bare Si(001) slab with the (2×1) reconstruction, band of the Si-H stretch of SiH2 bonded to Ge and Si (one mode per cell) at the reacting site after the step Si2H6(g) → Si2H5* + H* (at the two atoms of one dimer (bare Si and bare Ge)), 2.4 nm² supercell
functional: DFT (PBEsol)
remark: the product may have lower forms
mean length of the stretching bonds: 1.502 Å